monoclinic ordered Al0.5Ga0.5Te0.25Se0.5S0.25 (#6) by rev-vdW-DF2 (remark: doubtful: it includes the strain energy of another functional's geometry) → mixing energy relative to Ga4TeSe2S and Al4TeSe2S in the Pm structure -27.48 meV per atom